Simulation summary

At the PBEsol level, W2LaSi2C (#123) shows a density of states within about 0.4 eV of the Fermi level of 0.449 states/eV per atom.
According to PBEsol, a zirconium-for-hafnium substitution in Ni2TiHfGe4 (#99) (1 in 4) has a density of states within about 0.4 eV of the Fermi level of 0.658 states/eV per atom.
According to r2SCAN, a molybdenum-for-tantalum substitution (site 4 of 5) in NbTa5C3 (#156) (1 in 20) has a density of states within about 0.4 eV of the Fermi level of 0.287 states/eV per atom.
According to PBEsol, Al2Ga4N3As3 (#146) has a density of states within about 0.4 eV of the Fermi level of 0.177 states/eV per atom.